C1 W2 (space group P-31m, trigonal), vacancy-assisted silicon migration, W-site substitutional–vacancy pair, vacancy also on the W site
functional: RPBE on r2SCAN geometries
remark: not checked against measurements
E_b(solute–vacancy), with E_b > 0 for attraction: 0.99 eV